Calculated properties

- tetragonal BaO$_{2}$ (001) deposited on hexagonal CaP (10$\bar{1}$0): r2SCAN+rVV10 work of separation 1.69 J/m², shortest distance across 1.59 Å, interface dipole -0.17 eV